First-principles data

With GGA-PBEsol, we obtain for magnesium selenide in Pmmn (remark: without LO-TO splitting) a maximum zone-center phonon frequency (no LO-TO splitting) of 334 1/cm.
With PET-OMat-S (machine-learned potential), we obtain for the titanium zinc cobalt nitride Ti4ZnCoN2 in Amm2 (+1.2% (010) biaxial strain) a total energy per atom referenced to zero strain of 3.594 meV atom⁻¹ and a mean in-plane stress σ_∥ (positive = tensile) of 3.965 GPa.
Calculations on the strontium nickel oxide SrNi4O8 in R-3m with r2SCAN+rVV10 yield a ΔH_f of -1.41 eV atom⁻¹.
With HSE06, we obtain for WCo5 in P-62m (remark: doubtful) a ΔH_f of 0.12 eV atom⁻¹.
With HSE06, we obtain for CuPt in Pmma a computed E_g of 0.00 eV.
Calculations on Sr2SnGaSi in Pm with PET-MAD-S 1.6 (machine-learned potential) yield a ΔH_f of -0.57 eV atom⁻¹.
Calculations on the rubidium silver iodide Rb3AgI4 in Cmmm with PET-OMat-S (machine-learned potential) yield a V/N of 50.0 A^3/atom.
With AM05+SOC, we obtain for the magnesium hafnium carbide MgHf2C in P63/mmc a DOS within ~0.2 eV of E_F of 0.675 states/eV per atom.
With GGA-PBEsol, we obtain for intermetallic PtAl7 in Fm-3m (remark: doubtful) a DOS within ~0.2 eV of E_F of 0.424 states/eV per atom.
Calculations on Mg2Zn3S3Te2 in R3m with HSE06 yield a computed E_g of 1.24 eV.
Calculations on Ta3In in Pm-3n with MACE-MPA-0 (machine-learned potential) yield a V/N of 18.6 A^3/atom.
Calculations on intermetallic ZrTi2ZnIn2 in I4/mmm with HSE06 yield a V/N of 18.8 A^3/atom.
With GGA-PBEsol, we obtain for Ca2InO3Cl in P4/nmm a lowest Γ-point phonon frequency excluding acoustic modes (imaginary reported as negative) of -158.8 1/cm, a ⟨ε_∞⟩ of 3.967 and a long-wavelength refractive index n_∞ averaged over polarisation directions of 1.992.
With mBJ, we obtain for the sodium silver hafnium sulfide NaAg3HfS4 in P-43m (+3.38% [001]/[110] shear strain) a computed E_g of 2.70 eV.
Calculations on SrCdWMoO8 in I-4 with LDA (remark: doubtful) yield a hole eff. mass (directional harmonic avg.) of 2.480 m_e.
Calculations on SrGe2P2 in C2/m with r2SCAN+rVV10 yield a DOS within ~0.4 eV of E_F of 0.077 states/eV per atom.
Calculations on intermetallic V4Pt in R-3m with r2SCAN+SOC yield a DOS within ~0.2 eV of E_F of 0.932 states/eV per atom.
With LDA, we obtain for the gold oxide AuO in P42/mmc a DOS within ~0.2 eV of E_F of 0.368 states/eV per atom and a mean carrier speed at the Fermi energy of 4.242 10⁵ m/s.
Calculations on MgSbS2I in C2/m with vdW-DF yield a ΔH_f of -0.99 eV atom⁻¹.
Calculations on intermetallic TaW5Li4 in Cmmm with MACE-MPA-0 (machine-learned potential) yield a ΔH_f of 0.50 eV atom⁻¹.
With HSE06, we obtain for the cesium actinium selenide CsAcSe2 in P63/mmc a computed minimum direct band gap of 3.462 eV.
Calculations on the lanthanum platinum palladium phosphide La2PtPdP2 in P-6m2 (-2% (0001) biaxial strain) with r²SCAN (remark: doubtful) yield a total energy per atom referenced to zero strain of 14.18 meV atom⁻¹.
Calculations on intermetallic NiAu2CuSn2 in Immm (pressure: 8 GPa) with r²SCAN yield a V/N of 16.6 A^3/atom.
Calculations on intermetallic MgAu2Al in P4/mmm with GGA-PBEsol yield a product of resistivity and electron mean free path, averaged over directions of 9.681 10⁻¹⁶ Ω m², a ρλ figure of merit for basal-plane transport of 8.721 10⁻¹⁶ Ω m², a c-axis resistivity scaling figure of merit (ρ_0λ) of 12.41 10⁻¹⁶ Ω m², a Voigt-Reuss-Hill Poisson ratio ν_VRH of 0.363, a longitudinal sound velocity v_l (polycrystalline) of 3.732 km/s and a polycrystalline transverse sound velocity of 1.733 km/s.